{"formula": "hexagonal barium gold tin arsenide Ba2Au2SnAs", "sg": "P-6m2, hexagonal", "xc": "r2SCAN", "phonon-induced electrical resistivity parallel to the basal plane at room temperature [μΩ·cm]": 75.32, "c-axis electron-phonon resistivity at room temperature [μΩ·cm]": 2133, "total EPC strength λ": 0.609, "electronic mean free path at room temperature [nm]": 3.848}
{"formula": "tetragonal cobalt platinum silicide CoPtSi4", "sg": "P4/mmm, tetragonal", "case": "P = 12 GPa", "xc": "r2SCAN", "phonon-induced electrical resistivity parallel to the basal plane at room temperature [μΩ·cm]": 13.24, "c-axis electron-phonon resistivity at room temperature [μΩ·cm]": 16.04, "total EPC strength λ": 0.383, "electronic mean free path at room temperature [nm]": 11.83}
{"formula": "hexagonal Ti4GeC2P", "sg": "P-6m2, hexagonal", "xc": "r2SCAN", "phonon-induced electrical resistivity parallel to the basal plane at room temperature [μΩ·cm]": 18.21, "c-axis electron-phonon resistivity at room temperature [μΩ·cm]": 36.68, "total EPC strength λ": 0.232, "electronic mean free path at room temperature [nm]": 9.253}
{"formula": "hexagonal zirconium nickel antimonide ZrNiSb", "sg": "P63mc, hexagonal", "xc": "r2SCAN", "phonon-induced electrical resistivity parallel to the basal plane at room temperature [μΩ·cm]": 86.22, "c-axis electron-phonon resistivity at room temperature [μΩ·cm]": 15.56, "total EPC strength λ": 0.237, "electronic mean free path at room temperature [nm]": 7.622}
{"formula": "rhombohedral Ag2In intermetallic", "sg": "R3m, rhombohedral", "xc": "PBEsol", "phonon-induced electrical resistivity parallel to the basal plane at room temperature [μΩ·cm]": 6.939, "c-axis electron-phonon resistivity at room temperature [μΩ·cm]": 6.485, "total EPC strength λ": 0.368, "electronic mean free path at room temperature [nm]": 15.15}
{"formula": "D022 Ni3Ta", "sg": "I4/mmm, tetragonal", "xc": "r2SCAN", "phonon-induced electrical resistivity parallel to the basal plane at room temperature [μΩ·cm]": 8.818, "c-axis electron-phonon resistivity at room temperature [μΩ·cm]": 11.67, "total EPC strength λ": 0.158, "electronic mean free path at room temperature [nm]": 14.64}
{"formula": "hexagonal Ti4SiC2As", "sg": "P-6m2, hexagonal", "xc": "r2SCAN", "phonon-induced electrical resistivity parallel to the basal plane at room temperature [μΩ·cm]": 22.43, "c-axis electron-phonon resistivity at room temperature [μΩ·cm]": 53.21, "total EPC strength λ": 0.278, "electronic mean free path at room temperature [nm]": 8.601}
{"formula": "tetragonal zirconium molybdenum nitride ZrMoN", "sg": "P4/nmm, tetragonal", "xc": "r2SCAN", "phonon-induced electrical resistivity parallel to the basal plane at room temperature [μΩ·cm]": 18.57, "c-axis electron-phonon resistivity at room temperature [μΩ·cm]": 21.17, "total EPC strength λ": 0.473, "electronic mean free path at room temperature [nm]": 7.132}